Formula, Space group, Case, Functional, Remark, Electron work function [eV]
tetragonal Pd4ZrCa3, "P4/mmm, No. 123", "(110) surface, 9.6 Å thick", DFT-HSE06, -, 3.15
Mg2Ga, P63/mmc, "(0001) surface, 21.6 Å film", optB86b-vdW, -, 3.83
LiFePb2O6, -, "(010) film, about 8 Å thick (on the ordered crystal's own axes), with Zr for the outermost Pb", DFT-HSE06, "doubtful: the run may have ended in a false, metastable or unconverged electronic or spin state", 5.32
tetragonal Ru4VGe3, "I4/mmm, No. 139", "(100) surface, 6.3 Å thick", DFT-PBEsol, -, 4.80